Formula; Case; Functional; Mean bond length from Sn to the ligand's carboxyl O [Å]; Mean bond length from Sn to hydroxide [Å]; Mean bond length from Sn to water [Å]; Number of hydrogen bonds donated to the outer waters; Number of hydrogen bonds accepted from the outer waters
water-solvated [Sn(C2H3O2)(OH)(H2O)2] complex; "seesaw, singlet, ligand bound by 1 carboxyl O; ligand, in any protonation state: acetate"; B3LYP-D4/C-PCM with 12 explicit outer waters; 2.227; 2.122; 2.538; 4; 4